Y4AsN3 in Pm-3m; DFT-PBEsol (remark: doubtful: the cell and its end members may not have kept one structure); enthalpy of mixing ΔH_mix from the Fm-3m end members YN and YAs: 402.7 meV per atom